Simulation summary

When C14H14N4O6 in P-1, No. 2 (external pressure of 1.5 GPa) is calculated with PET-OMat-S+D3(BJ) (machine-learned potential), the softest optical mode frequency at q = 0 (negative if unstable) is 66.33 1/cm. When Cu2Al9 in P21/c (+4.5% shear strain between [010] and [100]) is calculated with r²SCAN, the ⟨dNN⟩ is 2.486 Å, the shortest bond length from Al to its first coordination sphere is 2.438 Å and the maximum distance from Al to its first-shell neighbors is 3.193 Å. When TiW2NiSi4 (titanium tungsten nickel silicide) in Pm, No. 6 is calculated with r²SCAN, the V/N is 14 Å^3/atom. When intermetallic Ag2Tl in Cmcm, No. 63 is calculated with HSE, the DOS within ~0.2 eV of EF is 0.247 states/eV per atom, the G_Hill is 16.99 GPa, the VRH-averaged elastic modulus E is 45.82 GPa, the isotropic Poisson ratio (VRH) is 0.348, the vL (polycrystal) is 2.550 km s⁻¹ and the polycrystalline shear wave velocity is 1.231 km s⁻¹. We ran PET-OMat-S (machine-learned potential) on Sr2Cu2Cr2TeS5 in Pm, No. 6 and found that its G_Hill is 29.53 GPa, its VRH-averaged elastic modulus E is 75.43 GPa, its isotropic Poisson ratio (VRH) is 0.277, its vL (polycrystal) is 4.553 km s⁻¹, its polycrystalline shear wave velocity is 2.527 km s⁻¹ and its elastic-constant Debye temperature TD is 304.8 K. We ran PET-OMat-S (machine-learned potential) on Ba5Mn5O13 in P4/m and found that its V/N is 14 Å^3/atom. When Ti4AlGa in Cmmm is calculated with GGA-PBEsol, the DOS within ~0.2 eV of EF is 0.657 states/eV per atom. When CaPdAs in P-6m2 is calculated with LAK, the V/N is 22 Å^3/atom. When CsKCuBrCl6 in I-4m2, No. 119 is calculated with MACE-MPA-0 (machine-learned potential), the V/N is 32 Å^3/atom. When CsTmS2 (cesium thulium sulfide) in R-3m, No. 166 ((0001) in-plane biaxial strain of -1%) is calculated with GGA-PBEsol, the (0001) out-of-plane strain is 0.666 %. We ran GGA-PBEsol on intermetallic V6NiGa in Pm-3, No. 200 and found that its net magnetization is 0.1 μB per atom. When intermetallic Ag2Cu3CoSn2 in Pm, No. 6 is calculated with PET-OMat-S (machine-learned potential), the V/N is 16 Å^3/atom.